DFT results

Q: What does RPBE//rev-vdW-DF2 give for cyclo[CH(O)CHCHCHCH]* → cyclo[CCH(O)CHCHCH]* + H* on Ru(10-15) (remark: not checked against measurements)?
A: The reaction energy at infinite separation of the adsorbed species is 0.40 eV.

Q: What does optB88-vdW//r²SCAN+rVV10 give for the reaction aniline → C6H6N* + H* (by C-H scission) on clean NiSi(010) (Pnma setting, b the shortest axis) (1.13 nm² of surface per supercell) (remark: not checked against measurements; the slab has a lower form)?
A: The reaction energy from the separated reactants to the adsorbed products is -1.83 eV.

Task: estimate the optB88-vdW//r²SCAN+rVV10 result for the reaction AlMe3 → AlMe2* + Me* (AlMe3 = trimethylaluminium) at a full inhibitor layer of (dimethylamino)trimethylsilane (bound by SiMe3(NMe2) → SiC5H14N* + ½ H2; 2.0 per nm²) on pristine W(110) (1.48 nm² of surface per supercell) (remark: not checked against measurements).
Answer: reaction energy from the separated reactants to the adsorbed products -1.28 eV

Q: What does rev-vdW-DF2//r²SCAN+rVV10 give for the reaction Ru(tmm)(CO)3 → Ru(tmm)(CO)2* + CO* (Ru(tmm)(CO)3 = tricarbonyl(trimethylenemethane)ruthenium) at a full inhibitor layer of butanal (bound by butanal → C4H7O* + ½ H2; 5.9 per nm²), less one molecule per cell, on pristine Mo(110) (1.54 nm² of surface per supercell) (remark: not checked against measurements; a spectator ligand has slipped on or left its metal; the inhibitors move aside, over an unknown barrier)?
A: The reaction energy from the separated reactants to the adsorbed products is 0.44 eV.

Task: estimate the rev-vdW-DF2 on r²SCAN+rVV10 geometries result for the reaction Si-O + HCl → Si-Cl + H-O of one molecule with one Si-O bond in amorphous silicon oxycarbide with 9% C and no H (modelled as Si42C10O64) (at one 1.7 Å bond picked for a low transition state, with the attacked Si bonded to 3 O and 1 C, and the leaving O to 2 Si at an angle of 125° to the bond) (remark: the same calculation in r2SCAN+rVV10 missed its lab check on reaction energies; the glass is a bond-switching model).
Answer: ΔE<sub>rxn</sub> (vs. free molecule + empty glass, negative = favourable) -0.64 eV

Task: estimate the optB88-vdW//rev-vdW-DF2 result for the reaction RhF6* + BH2* → RhF5* + BH2F* on Rh(111) (remark: this method puts whole depositions too far uphill).
Answer: reaction energy at infinite separation of the adsorbed species -0.69 eV

Q: What does ωB97M-V//r²SCAN+rVV10 give for the ligand transfer F* + AlCl3 → Cl* + AlFCl2, which hands Cl to a top Al atom (originally bonded to 3 O and 3 F) on fluorinated alpha-Al<sub>2</sub>O<sub>3</sub>(0001), 15.3 F/nm² (periodic surface cell, 1.37 nm² in area) (remark: not checked against measurements; a surface atom is also pulled from its site; the product has a lower form)?
A: The E<sub>rxn</sub>, isolated reactants to isolated products is 2.52 eV and the E<sub>des</sub> of the gaseous product is 1.74 eV.

Q: What does ωB97M-V//r²SCAN+rVV10 with a CCSD(T) cluster correction give for the reaction O-H* + SiMe2(tBu)(NMe2) → O-SiMe2(tBu)* + HNMe2 (SiMe2(tBu)(NMe2) = (tert-butyl)(dimethylamino)dimethylsilane) on SiOCH, modeled as methylated amorphous SiO<sub>2</sub> with 2.8 Si-CH<sub>3</sub> and 1.4 OH per nm² (1.45 nm² of surface per supercell) (remark: not checked against measurements; one patch of a glass that a learned potential made; the slab may have a lower form)?
A: The reaction energy from the separated reactants to the adsorbed products is -1.53 eV, the ΔE, separated reactants → separated products is -1.10 eV and the by-product desorption energy is 0.43 eV.

Task: estimate the r²SCAN+rVV10//rev-vdW-DF2 result for the loss of one H atom from adsorbed CH<sub>2</sub> to the Ir(111) surface, leaving CH* and H*, at a carbon precoverage of 3.9 atoms per nm² (slab area 1.03 × 10⁻¹⁴ cm² per cell) (remark: not checked against measurements; an adsorbed state may be short-lived; the layer rearranges into a lower form than its reference; the search may have missed a lower arrangement of the layer).
Answer: reaction energy at infinite separation of the adsorbed species -0.50 eV

Task: estimate the r²SCAN+rVV10//rev-vdW-DF2 result for cleavage of hydrogen from surface-bound (CH<sub>3</sub>)<sub>3</sub>CNH, with (CH<sub>3</sub>)<sub>3</sub>CN and H both staying adsorbed, on tetragonal MoSi<sub>2</sub>(112) terminated by silicon (remark: not checked against measurements).
Answer: reaction energy at infinite separation of the adsorbed species -0.21 eV

Q: What does RPBE//rev-vdW-DF2 give for the reaction AlCpI2* → AlI2* + (Cp)* on Al-terminated Al3Ti(110) (remark: this method puts whole depositions too far uphill)?
A: The reaction energy at infinite separation of the adsorbed species is -0.09 eV.

Q: What does rev-vdW-DF2 give for the reaction chain-C6* → CCCCC* + C* on Al/Rh-terminated RhAl(110) (chain-C6: a chain of bare carbon atoms) (remark: not checked against measurements)?
A: The reaction energy at infinite separation of the adsorbed species is 1.27 eV.

Task: estimate the RPBE//rev-vdW-DF2 result for the conversion of the SiH<sub>2</sub>OC(CH<sub>3</sub>)(CHC(CH<sub>3</sub>)(O)) adsorbate to acetylacetonate and SiH<sub>2</sub> adspecies at the Ru/Si-terminated (110) surface of the CsCl-type phase of RuSi (acac: acetylacetonate) (remark: not checked against measurements).
Answer: reaction energy at infinite separation of the adsorbed species 0.41 eV

Q: What does r²SCAN+rVV10 give for the reaction Si-H + H2O → Si-OH + H2 of one molecule with one Si-H bond in amorphous Si<sub>36</sub>N<sub>22</sub>C<sub>28</sub>H<sub>54</sub> (SiCN:H, [H] = 39 at.%) (attack at Si bearing 1 H, 2 N and 1 C, leaving H attached to 1 Si, at one 1.49 Å bond selected for a low-energy TS) (remark: this method missed its lab check on reaction energies; the glass is a bond-switching model)?
A: The ΔE<sub>rxn</sub> (vs. free molecule + empty glass, by-product removed to the gas phase, negative = favourable) is -1.18 eV.

Task: estimate the rev-vdW-DF2//r²SCAN+rVV10 result for the reaction AlCl3(g) → AlCl2* + Cl* (dissociative adsorption) at two bonded surface atoms (bare Si and bare Si) on otherwise H-terminated Si(110) (slab model with a 1.25 nm² lateral cell) (remark: not checked against measurements).
Answer: reaction energy from separated reactants to product -1.96 eV

Q: What does optB88-vdW//rev-vdW-DF2 give for the surface reaction CH<sub>3</sub>CNCH<sub>3</sub>_ads → CH<sub>3</sub>CNCH<sub>2</sub>_ads + H_ads on IrAl(110), Al/Ir termination (remark: not checked against measurements)?
A: The reaction energy at infinite separation of the adsorbed species is 0.46 eV.

Q: What does RPBE//rev-vdW-DF2 give for the reaction Ni(tmeda)Cl* + Al(CH3)3Cl* → Ni(tmeda)(CH3)Cl* + Al(CH3)2Cl* on Al/Ni-terminated NiAl(110) (tmeda: tetramethylethylenediamine) (remark: this method puts whole depositions too far uphill; a bond is so stretched that an adsorbate may be little more than its pieces)?
A: The reaction energy at infinite separation of the adsorbed species is 0.13 eV.

Q: What does rev-vdW-DF2 on r²SCAN+rVV10 geometries give for the reaction Si-C + H2 → Si-H + H-C of one molecule with one Si-C bond in amorphous SiOCN with 11% H (modelled as Si40O40N18C10H14) (lowest found in a search over such bonds) (remark: the same calculation in r2SCAN+rVV10 missed its lab check on reaction energies; the glass is a bond-switching model)?
A: The ΔE<sub>rxn</sub> (vs. free molecule + empty glass, negative = favourable) is -1.68 eV.

Task: estimate the rev-vdW-DF2//r²SCAN+rVV10 result for the reaction O-H* + HfCp(NMe2)3 → O-Hf(C5H5)(NMe2)2* + HNMe2 (HfCp(NMe2)3 = (cyclopentadienyl)tris(dimethylamido)hafnium) at a full inhibitor layer of ethanethiol (bound by EtSH + OH* → C2H5S* + H2O; 3.3 per nm²), less one molecule per cell, on a-HfO<sub>2</sub> (6.7 OH/nm²) (1.19 nm² of surface per supercell) (remark: not checked against measurements; a spectator ligand has slipped on or left its metal; one patch of a glass that a learned potential made).
Answer: reaction energy from the separated reactants to the adsorbed products -0.61 eV

Q: What does HSE06-D3(BJ)//r²SCAN+rVV10 give for the reaction N-H* + SiH3(NiPr2) → N-SiH2(NiPr2)* + H2 (SiH3(NiPr2) = (diisopropylamino)silane) on amorphous Si<sub>3</sub>N<sub>4</sub>, surface groups: 4.3 NH<sub>2</sub>/nm² + 4.3 NH/nm² (1.16 nm² of surface per supercell) (remark: not checked against measurements; its edge-sharing tetrahedra may be unusually reactive; one patch of a glass that a learned potential made; the slab has a lower form)?
A: The reaction energy from the separated reactants to the adsorbed products is -0.97 eV, the ΔE, separated reactants → separated products is -0.91 eV, the energy of the separated products relative to the separated reactants, with surface annealing is -1.17 eV and the by-product desorption energy is 0.06 eV.

Task: estimate the optB88-vdW//rev-vdW-DF2 result for the reaction CH2CCH* → CH2C* + CH* on Cu(111) (remark: not checked against measurements).
Answer: reaction energy at infinite separation of the adsorbed species 1.30 eV

Q: What does RPBE//rev-vdW-DF2 give for the reaction SiIOCH3* → CH3O* + SiI* on Si-terminated TaSi2(10-12) (remark: not checked against measurements; a pose with a barely broken bond is lower)?
A: The reaction energy at infinite separation of the adsorbed species is -0.59 eV.

Q: What does rev-vdW-DF2//r²SCAN+rVV10 give for the reaction RuCp2 → Ru(C5H5)* + C5H5* (RuCp2 = bis(cyclopentadienyl)ruthenium) on amorphous WO3 with 4.1 OH per nm² (a model of tungsten's native oxide) (1.46 nm² cell) (remark: not checked against measurements; one patch of a glass that a learned potential made)?
A: The reaction energy from the separated reactants to the adsorbed products is 1.90 eV.

Task: estimate the optB88-vdW//rev-vdW-DF2 result for the surface reaction AlH<sub>2</sub>* → AlH* + H* on the Al-terminated γ-TiAl(110) surface (remark: this method puts whole depositions too far uphill).
Answer: reaction energy at infinite separation of the adsorbed species -0.52 eV